monoclinic LuSeO3F (space group P2_1/m) was studied in LC-ωPBE, where its volume equals 16.1 Å³ per atom.